Computed values

crystal; space group; system; theory; near-Fermi-level density of states (DOS, window half-width ≈ 0.4 eV) [states/eV per atom]
ZrHfCN; R3m, No. 160; Ti on the Zr site (Ti_Zr), 1 of 7 replaced; PBE; 0.254
MoWC₂; Pmm2, No. 25; neutral Mo vacancy (V_Mo), 32-site supercell; PBEsol; 0.299
MoW2N3; R32; neutral Mo vacancy, 24-atom cell; PBE; 0.432
AlB2-type YB₂; -; Sc on the Y site (Sc_Y), 1 of 8 replaced; WC; 0.338